DFT results

crystal & symmetry & case & theory & remark & result \\
\hline
Ti$_{3}$Cu$_{2}$Al & P4/mmm, tetragonal & - & DFT (r2SCAN) & - & intrinsic resistivity at 300 K 33.4 micro-ohm cm \\
Ti$_{4}$ZnInO$_{2}$ & P-6m2, hexagonal & +2.4% equibiaxial strain in (10-10), other strain components zero & DFT (r2SCAN) & - & lowest zone-center optical phonon frequency (negative if imaginary) 65.03 cm^-1 \\
Nb$_{8}$Ag & I4/mmm, tetragonal & - & DFT (r2SCAN) & - & atomic volume 18.0 Å^3/atom \\
ZnAl4Sb4S & R3m & - & DFT (r2SCAN) & - & ΔH$_{f}$ -0.37 eV atom⁻¹ \\
SrPbV$_{2}$O$_{8}$ & P-3, trigonal & - & PET-OMat-S (machine-learned potential) & - & elastic constant C$_{44}$ 4.67 GPa; Poisson's ratio (Voigt–Reuss–Hill average) 0.401; polycrystalline longitudinal sound velocity 4.044 km s⁻¹; polycrystalline transverse sound velocity 1.647 km s⁻¹; θ$_{D}$ from elastic constants 216.3 K \\
W$_{2}$TiSiC$_{4}$ & P3m1, trigonal & (0001)-plane biaxial strain: +1% & HISS & - & atomic volume 12.1 Å^3/atom \\
Cu$_{5}$Ge & R32, rhombohedral & - & DFT (PBEsol) & - & calculated energy gap 0.00 eV \\
NOClF$_{4}$ & I4cm, tetragonal & at 1.5 GPa & r2SCAN+D3(BJ) & - & calculated direct band gap 2.456 eV \\
Pb$_{2}$CGe & P3m1, trigonal & - & DFT (PBEsol) & without LO-TO splitting & ω$_{max}$(Γ) 468 cm^-1 \\
Ba$_{2}$SrMgS$_{4}$ & Cmmm, orthorhombic & - & DFT (PBEsol) & - & θ$_{D}$ from elastic constants 282.5 K \\
ordered Ga$_{0.25}$Al$_{0.75}$N & C2/m, monoclinic & (001)-plane biaxial strain: -1% & PET-OMat-S (machine-learned potential) & - & average lattice thermal conductivity at 300 K 20.66 W m⁻¹ K⁻¹; direction-averaged lattice contribution to the thermal conductivity at 300 K with every element isotopically pure 20.80 W m⁻¹ K⁻¹ \\
Y$_{3}$C$_{2}$ & P-3m1, trigonal & - & rev-vdW-DF2 & - & ΔH$_{f}$ -0.40 eV atom⁻¹ \\